Computed values

bare monoclinic HfO2(-111), one impact of a neutral 25 eV Br atom, incident along the normal, on a line that passes 0.80 Å from O 1.2 Å below the top and 1.59 Å from Hf 1.2 Å below the top, slab at 0 K, depths below the host's highest atom, negative above it by r2SCAN molecular dynamics (remark: one trajectory, not a mean) -> projectile depth at 46.7 fs 0.21 angstrom, projectile depth at 58.6 fs 0.62 angstrom, projectile depth at 123.7 fs 1.13 angstrom, projectile depth at 192.7 fs 0.08 angstrom, projectile depth at 279.2 fs -1.54 angstrom, projectile depth at 362.5 fs -1.86 angstrom